First-principles data

trigonal strontium metatantalate (SrTa2O6) (P-31m, no. 162) | GW (G₀W₀@r2SCAN) | computed minimum vertical band gap: 6.436 eV; vs experimental value: SrTa2O6 (orthorhombic, Pnma): band gap = 4.4 eV
monoclinic Al1 O4 W1 (C2/m, no. 12), +1% equibiaxial strain in (010), other strain components zero | r2SCAN-L | computed minimum vertical band gap: 1.324 eV